Calculated properties

formula; symmetry; case; method; remark; result
wurtzite gallium nitride; -; V_N-B_Ga complex, charge +3, Cs symmetry, local vibrational mode: the 3rd highest of 9, mostly of atoms other than the defect's B; PBEsol at r²SCAN's lattice; -; harmonic wavenumber 801 cm-1
silicon carbodiimide nitride; Aea2; Zn_C; DD-RSH-CAM; "a charge may not be stable; the carriers may be the host's own"; lowest stable charge -4 e
reaction Si3H8* → SiH3SiH2* + SiH3* on Ni-terminated δ-Ni2Si(100) (axes b < a < c) precovered with 5.7 CO per nm²; -; supercell area of 1.05 nm²; optB88-vdW//rev-vdW-DF2; "the same calculation in rev-vdW-DF2 missed its lab check on clean surfaces' barriers; the layer rearranges into a higher form than its reference, and a lower one may exist; it may split as it lands; the barrier may be too high, as the path starts above the reactants' lowest state"; activation barrier from the adsorbed reactant 1.00 eV
indium adatom on free-standing single-layer 1T-PtS2; -; -; r²SCAN+rVV10; -; most stable charge with Fermi level in mid gap 1 e
Mo(110)/a-SiO2/Mo(110) MIM structure with 1.8 added oxygen atoms per nm²; -; "Mo atom (bonded to 1 Ti at 2.59 Å, 10 Mo at 2.61 to 3.20 Å and 1 Si at 2.88 Å; bonded to the added Ti; in the electrode's outer plane) at Ti on Si's site (2.5 Å into the amorphous SiO2 from the electrode's outer plane) in a stack"; PBEsol ΔSCF on r²SCAN geometries; "atoms' shifts narrowly missed their lab check; one small model of the interface; the stack has a lower, rebuilt form; includes a wider rearrangement of the stack"; "core-level Mo 3d binding-energy shift (relative to the same atom without the defect) -0.28 eV; initial-state part of the Mo 3d shift (relative to the same atom without the defect) -0.34 eV; final-state (screening) part of the Mo 3d shift (relative to the same atom without the defect) 0.06 eV"
wet-etch reaction in which aqueous F⁻ breaks the Si-Si bond of silicon modeled as a SiH2(SiH3)-SiH3 cluster; -; microsolvated by 6 extra waters, 1 mol/L etchant, associative route; r²SCAN-D4/SMD//B3LYP-D4; "this method missed its lab check; the change with temperature is unreliable"; log10 of the Eyring rate per bond in s⁻¹ (80 °C, 1 mol/L of etchant) -4.7
decomposition of surface-bound CH3CO to surface-bound CH3C and oxygen adatom on Ir(100); -; -; optB88-vdW//rev-vdW-DF2; the same calculation in rev-vdW-DF2 missed its lab check; activation barrier from the adsorbed reactant 0.53 eV
Ga dangling bond (backed by two As and one O) with added F near the interface of Al2O3 on Ga-terminated GaAs(001); -; in GaAs, 0.5 Å from the lower cation-terminated GaAs(001)/Al2O3 interface (no. 2); HSE06; "one site in one model; the site was built around H, so may be tight; a lower structure may be missing; not checked against measurements"; "binding energy (positive if bound) relative to a free F atom (charge 0 before and after) 5.44 eV; binding energy (positive if bound) relative to a free F atom (Fermi level at the VBM of GaAs) 4.57 eV; binding energy (positive if bound) relative to a free F atom (Fermi level at mid-gap of GaAs) 5.20 eV; binding energy (positive if bound) relative to a free F atom (Fermi level at the CBM of GaAs) 5.24 eV"
ZnO with 25% cation-site Cd doping in the layered-hexagonal (h-BN-type) phase, layers held planar; -; in-plane cell vectors of the wurtzite phase's (0001) plane scaled by +1% biaxial strain, one special quasi-random Zn36Cd12O48 cell; r2SCAN; not checked against measurements; "lattice constant a 3.364 Å; lattice constant c 4.910 Å"
near-interface N_O in an a-Al2O3/a-InGa3Zn2O8 stack; -; 1.2 Å into the amorphous Al2O3 from interface 1, at a site bonded to 2 Al + 1 Ga, Fermi level at the VBM of amorphous InGa3Zn2O8, against N2 molecules and O2 molecules; HSE06; "one site in one model; includes a wider rearrangement of the stack; not checked against measurements"; formation energy (charge +3) 0.42 eV
wurtzite aluminum nitride; -; Li_Al-Li_Al complex, charge -1, spin 1/2, about C1 symmetry, nucleus: Al with 4 N at 1.85 to 1.95 Å, 1.95 Å from the atom with the most spin; HSE06; the ground state is unsure; "quadrupole coupling eQVzz/h of ²⁷Al 11.5 MHz; field-gradient asymmetry η 0.23; net spin on the atom (in its Voronoi cell) 0.003 electrons; net s spin on the atom (in its PAW sphere) -0.001 electrons; net d spin on the atom (in its PAW sphere) 0.003 electrons"
As vacancy near the interface of pseudomorphic In0.5Al0.5As on In0.5Ga0.5As(001); -; 9.5 Å into the In0.5Ga0.5As from interface 2, at a site bonded to 2 Ga + 2 In, Fermi level at the VBM of In0.5Ga0.5As, against grey As; HISS; "one site in one model; the defect moves or rebonds away from this site; not converged with the cell's size; not checked against measurements"; formation energy (charge -3) 6.80 eV
a-HfO2 carrying 6.7 OH nm⁻², 3.3 nm⁻² of which were then replaced by Br; -; recoil ejection of Br from the surface, 6.526 eV Br recoil perpendicular to and away from the surface, site 2.00 Å below the outermost atom, 2 Br–Hf surface bonds, cell area 1.19 nm², 0 K, one run; r²SCAN molecular dynamics; a learned potential made the glass; "magnetic moment within the Br's atomic spheres (at 13.3 fs) 0.00 μB; magnetic moment within the Br's atomic spheres (at 26.8 fs) 0.00 μB; magnetic moment within the Br's atomic spheres (at 43.3 fs) 0.00 μB; magnetic moment within the Br's atomic spheres (at 59.8 fs) 0.00 μB; magnetic moment within the Br's atomic spheres (at 79.3 fs) 0.00 μB; magnetic moment within the Br's atomic spheres (at 100.3 fs) 0.00 μB"
(2,4-dimethylpentadienyl)(ethylcyclopentadienyl)ruthenium adsorbed on bare Mo(110); -; coverage 0.89 × 10¹⁴ cm⁻², molecular state; r²SCAN+rVV10; partly dissociated, with a bond stretched by over 18%; deformation energy of the surface 0.33 eV
exchange reaction SiBr4(g) + GeH4(g) → SiHBr3(g) + GeH3Br(g); -; -; ωB97X-D3(BJ); -; "activation entropy at 298 K and 1 bar (from separated reactants, singlet path) -133.4 J/(mol K); zero-point contribution to the activation enthalpy (from separated reactants, singlet path) 5.7 kJ/mol"
gas-phase dissociative ionization e⁻ + CrCp(NH2) → Cr(NH2)⁺ + Cp + 2 e⁻; -; -; r²SCAN-D4//ωB97X-D3(BJ); not checked against measurements; thermochemical threshold energy at 0 K 10.33 eV
magnesium aluminate spinel; -; Si_Mg; r2SCAN; this charge state isn't settled; "distance from the Si atom to its nearest neighbour, O (charge +2) 1.67 Å; displacement of the Si atom from the lattice site (charge +2) 0.00 Å; distance from the Si atom to its nearest neighbour, O (charge +1) 1.79 Å; displacement of the Si atom from the lattice site (charge +1) 0.24 Å; distance from the Si atom to its nearest neighbour, O (charge 0) 1.78 Å; displacement of the Si atom from the lattice site (charge 0) 0.90 Å"
amorphous Ga-Zn oxide (Ga:Zn = 1:1); -; "Ga atom (with a share of the trapped electrons; neighbours O at 1.86, 1.91 and 1.93 Å; nearest metal Zn at 2.43 Å; 1.45 Å from the defect) at an O vacancy (charge 0; the missing O was bonded to 1 Ga and 2 Zn; nearest metals Ga at 1.4 Å, Zn at 1.5 Å, Zn at 1.8 Å, Ga at 3.3 Å and Ga at 3.4 Å)"; r2SCAN; "not checked against measurements; a learned potential made the glass; with the core hole its sign may differ"; "initial-state Ga 1s binding-energy shift (relative to its element's mean in the defect-free film) 0.45 eV; initial-state Ga 1s binding-energy shift (relative to the same atom without the defect) 0.27 eV"
amorphous indium zinc oxide with an atomic In:Zn ratio of 1:1; -; In atom (bonded to 5 O at 2.08 to 2.18 Å), quenched structure 6, no defects; LAK on r²SCAN geometries; "such values missed their lab check, which had only other elements; a learned potential made the glass"; quadrupole coupling C_Q of ¹¹⁵In 281 MHz
RuCl4* → RuCl3* + Cl* on a RuSi(110) slab (CsCl type, Ru/Si-terminated) with a preadsorbed Cl coverage of 6.2 nm⁻²; -; supercell area of 0.97 nm²; harmonic transition-state theory on RPBE//rev-vdW-DF2; "the saddle has no imaginary mode on a rigid slab; the surface itself rearranges; the layer rearranges into a higher form than its reference, and a lower one may exist; the search may have missed a lower arrangement of the layer; any barrier to entering the layer is left out; may be too fast, as any rise to the separated fragments isn't counted"; log10 of the reaction probability per collision from the gas (300 °C, if the layer doesn't block it) -14.4
amorphous indium gallium oxide with an atomic In:Ga ratio of 1:2; -; "O atom (neighbours Ga at 1.91 Å (which has 4 O), Ga at 1.93 Å (5 O), In at 2.05 Å (5 O); 1.44 Å from the defect) at an O vacancy (charge +2; the missing O was bonded to 1 In and 2 Ga; nearest metals Ga at 1.7 Å, Ga at 2.0 Å, In at 2.5 Å, Ga at 3.0 Å and Ga at 3.0 Å)"; r²SCAN ΔSCF; "not checked against measurements; a learned potential made the glass; without the cell's charged background, about 0.2 eV higher per unit of positive charge"; core-level O 1s binding-energy shift (relative to its element's mean in the defect-free film) 0.55 eV
amorphous In-Zn oxide (In:Zn = 1:2); -; "In atom (bonded to 4 O and 1 H; to 5 O without the defect; 2.03 Å from the defect) at an O vacancy holding two H (charge +2; as one H on metal and a hydroxyl; the missing O was bonded to 2 In and 1 Zn; nearest metals Zn at 1.9 Å, In at 2.0 Å, In at 2.0 Å, In at 3.2 Å and Zn at 3.9 Å)"; r2SCAN; "not checked against measurements; a learned potential made the glass; without the cell's charged background, about 0.2 eV higher per unit of positive charge; with the core hole its sign may differ"; "initial-state In 1s binding-energy shift (relative to its element's mean in the defect-free film) 0.76 eV; initial-state In 1s binding-energy shift (relative to the same atom without the defect) 0.74 eV"
isolated Si adatom on Nb(100); -; -; PBEsol; the same calculation in r2SCAN+rVV10 missed its lab check on barriers; "hopping diffusion barrier in the easiest direction 1.845 eV; barrier for exchange with a surface atom 1.864 eV"
amorphous In-Ga-Zn oxide (In:Ga:Zn = 1:4:1); -; O atom (bonded to 3 Ga at 1.84 to 2.04 Å), defect-free, quenched sample 3; r²SCAN with semicore states; "such values missed their lab check; a learned potential made the glass"; quadrupole coupling C_Q of ¹⁷O 4.50 MHz
Zr diffusion along the coincidence interface of Rh(111) with Ti-terminated TiN(111); -; matched at 16:13 surface cells, rotated by 13.9°, TiN strained by -0.4% and -0.4%; PBEsol; "the same calculation in r2SCAN missed its lab check; an idealized interface; metastable, as the host can rebuild around the defect"; "activation energy including any defect formation (along [-101]) 3.42 eV; activation energy including any defect formation (along [1-21]) 3.42 eV; activation energy in the easiest direction minus the bulk's -0.38 eV; activation energy in the easiest direction minus the bulk's, plus the segregation energy -0.41 eV"
a regular Al-O bond near the interface of orthorhombic HfO2(100) on amorphous Al2O3; -; 1.1 Å into the amorphous Al2O3 from interface 1, total charge 0, reaction: Al-O + H2 → Al-H + H-O; HSE06 + transition-state theory with a kT/h prefactor; "one path at one site in one model; an end point may not be fully relaxed; may include a change elsewhere in the stack; r2SCAN's zero-point terms may not suit the hybrids; not checked against measurements"; "log10 of the zero-point-corrected forward rate per second (at 125 °C) 4.8; log10 of the zero-point-corrected forward rate per second (at 400 °C) 8.3; log10 of the zero-point-corrected reverse rate per second (at 125 °C) 7.1; log10 of the zero-point-corrected reverse rate per second (at 400 °C) 9.7"
Si–Si bond-breaking reaction of HF2⁻ with SiH3-SiH3, a cluster model for silicon, in water; -; no added explicit waters, c(etchant) = 1 mol dm⁻³, via an associative pathway; PBE0-D3(BJ)/SMD//B3LYP-D4; "this method missed its lab check; B3LYP-D4 and ωB97M-V disagree, so the saddle may be misplaced; with so few waters the barrier may be far off"; "Gibbs energy barrier at 25 °C (largest rise from the reactants or any minimum reached first) 75.7 kJ/mol; log10 of the Eyring rate per bond in s⁻¹ (25 °C, 1 mol/L of etchant) -0.5"
unsupported 4-cation-layer (101) slab cleaved from ferroelectric o-ZrO2 (Pca21); -; polarization along c, per 37 Å² cell: 3 H2O on each side, 1 H⁺ removed from the positive side and added to the negative side; r²SCAN+rVV10; "not checked against measurements; the bare film is only metastable; sensitive to the arrangement of H"; change in ionisation energy from the bare film (from the bulk band edge, mean of both faces) -0.60 eV
Pt(acac)2/HCHO thermal ALD process for Pt on Pt(111); -; doses: 10 Pa for 2 s then 100 Pa for 10 s, with 5 s purges, acac: acetylacetonate; a mean-field microkinetic model on optB88-vdW//rev-vdW-DF2 (worse than guessing on published processes); "this model missed its lab check; the model has no sink for the precursor's carbon, so any that stays limits growth; unlimited, CVD-like growth from an endless supply of gas, with solid C favoured"; net Pt growth per cycle (400 °C) 2.8 atoms/nm²
zinc blende boron nitride; -; H_i, overall spin moment 1 μB when the defect charge is 0, 0 μB when it is -1, metastable arrangement when it is 0; DD-r²SCAN; such values missed their lab check; "emission width at 0 K (electron capture at charge 0) 0.56 eV; emission width at 0 K (hole capture at charge -1) 0.84 eV"
V_O defect in the interface region of Al2O3 on Ge(001); -; located 0.4 Å into the amorphous Al2O3 film from interface 1, the upper (001) germanium surface; TASK; "one site in one model; a metastable level in HSE06; includes a wider rearrangement of the stack; the carrier is trapped on other atoms nearby; its rebonding leaves an atom further out short of a bond; the same calculation in HSE06 missed its lab check"; transition level above valence band of Ge (-1/-2) 0.48 eV
amorphous Ga-Zn oxide (Ga:Zn = 2:1); -; "O atom (bonded to 3 Ga and 1 Zn; 2.91 Å from the defect) at interstitial H (charge -1; as a hydroxyl; nearest metals Ga at 2.4 Å, Ga at 2.6 Å, Ga at 2.8 Å, Ga at 2.9 Å and Ga at 3.1 Å)"; HSE06 on r²SCAN geometries; "such values missed their lab check; a learned potential made the glass; metals trap two of the electrons"; quadrupole coupling C_Q of ¹⁷O 5.20 MHz